DFT results

| crystal | symmetry | method | RPA energy with respect to decomposition products [meV per atom] |
|---|---|---|---|
| hexagonal Al7 C3 N3 | No. 186 | the RPA on the rivals' mixture (on r2SCAN's orbitals) | 114 |